Calculated properties

rVV10 gives RhVTa2 (P4/mmm) a formation energy of -0.29 eV per atom. DFT (PBEsol) gives InScCs2Te4 (C2) a formation energy of -0.93 eV per atom. AM05 gives CuPdSr2 (R3m) (-2% isotropic strain within the (11-20) plane) a density of states within about 0.2 eV of the Fermi level of 0.655 states/eV per atom and a mean Fermi velocity of 4.641 10⁵ m/s. r2SCAN meta-GGA predicts that Cs2GeF2Cl4 (I4/mmm) (P = 2 GPa) (remark: without LO-TO splitting) has a highest zone-center phonon frequency of 577 cm⁻¹. HSE06 hybrid DFT predicts that NaBSiS4 (I-4) has a theoretical smallest direct gap of 4.598 eV. DFT (PBEsol) gives Zn2PdRu (P4/mmm) a resistivity times mean free path, ρλ (mean over directions) of 7.878 10⁻¹⁶ Ω m², a resistivity times mean free path, ρλ (in the basal plane) of 7.826 10⁻¹⁶ Ω m², a resistivity times mean free path, ρλ (along c) of 7.984 10⁻¹⁶ Ω m², a Poisson's ratio (Hill average) of 0.339, a longitudinal speed of sound in a polycrystal of 5.184 km/s and a transverse speed of sound in a polycrystal of 2.560 km/s. r²SCAN+D3(BJ) gives LaInSe2 (P21) a hole mass (harmonic mean over directions) of 0.353 m_e. PET-OMAD-S (machine-learned potential) predicts that ZrMo2N (P4/nmm) has a volume of 13.7 Å³ per atom. r2SCAN meta-GGA gives GaAgGeSeS3 (P1) (with the lattice vectors of NaGaGeSeS3) a mean distance to the nearest neighbour of 2.319 Å and a mean distance from the Ag site to its 4 nearest neighbours of 2.694 Å. HSE06+D3(BJ) predicts that vulcanite copper(II) telluride (+4.5% biaxial (001) strain at constant perpendicular cell length) (remark: doubtful) has a density of states within about 0.2 eV of the Fermi level of 0.355 states/eV per atom. DFT (PBEsol) predicts that strontium orthoplumbate (Sr2PbO4) (Pbam) has a highest zone-centre vibration of the computed cell of 514.4 cm⁻¹. rVV10 gives AsS2 (C2/m) a volume of 21.8 Å³ per atom.